Calculated properties

When LuRhGe2 (space group Pnma) is calculated with r²SCAN, the crystal density is 10.12 g/cc, the decomposition energy (negative if stable) is 29 meV atom⁻¹, the cohesion energy is 5.17 eV/atom and the total DOS at the Fermi energy is 0.17 per eV per atom.

When Fe1 Mo1 O3 (space group R32) is calculated with r²SCAN+U with independent particles and r²SCAN+U's gap, at long wavelengths, the zero-frequency birefringence at the independent-particle level is 0.085 and the independent-particle refractive index in the long-wavelength limit is 2.59.